Simulation summary

Hg₃ZnSe₂Te₂ (R3m, rhombohedral); HSE06; volume 31 Å³ per atom
hexagonal close-packed Ti, ε_[11-20] = -0.5%, uniaxial; r2SCAN+rVV10; density of states within about 0.2 eV of the Fermi level 0.920 states/eV per atom; mean Fermi velocity 3.142 10⁵ m/s; energy relative to the unstrained cell 0.324 meV/atom; uniaxial stress, positive in tension -0.683 GPa